Calculated properties

Formula	Symmetry	Method	Result
BiBr3O3Ra3	Pnma	HSE	calculated electronic band gap 4.86 eV
GeNV3	Cmcm	r²SCAN	crystal density 6.78 g cm⁻³; energy above the lowest-energy combination of other phases 15 meV/atom; crystal binding energy relative to isolated atoms 5.34 eV per atom; density of states at the Fermi energy 0.73 per eV per atom
N3PSr2	Cm	HSE	calculated minimum direct band gap 3.46 eV; crystal density 4.70 g cm⁻³; energy above the lowest-energy combination of other phases 37 meV/atom
Cl2O4	P2_12_12_1	HSE06+D3	V/N 18.1 Å³ per atom
F6MgSn2	Pmn2_1	r²SCAN	magnetization M 0.00 μ_B/atom
Nd2Sb5Sn3	I4/mmm	r²SCAN+rVV10	heat of formation -0.48 eV per atom
BaCuPS2Th	Cmcm	HSE	magnetization M 0.00 μ_B/atom
Fe5LiS8	P-42m	r²SCAN	maximum on-site magnetic moment 3.50 μB; μ0M 0.20 T; magnetic energy difference ΔE = E_other − EFM (lowest-energy other order) -524.5 meV per magnetic atom